Computed values

Si3N4 on polar-face GaN, N dangling bond (backed by two Si and one Ga) (charge 0; spin moment 1 μB; 1.2 Å into the amorphous Si3N4 from the interface at the Ga face (0001) of GaN; nearest its centre are N at 0.0 Å, Si at 1.7 Å and Si at 1.8 Å) in a stack by PBEsol on HSE06 geometries (remark: atoms' shifts narrowly missed their lab check; one small model of the interface; the carrier is trapped on other atoms nearby) => initial-state Ga 2p binding energy shift due to the defect, for a single atom 3.2 Å from the defect centre -0.07 eV, initial-state Si 2p binding energy shift due to the defect, for a single atom 3.3 Å from the defect centre -0.09 eV, initial-state N 1s binding energy shift due to the defect, for a single atom 3.5 Å from the defect centre -0.10 eV, initial-state Ga 2p binding energy shift due to the defect, for a single atom 3.6 Å from the defect centre -0.05 eV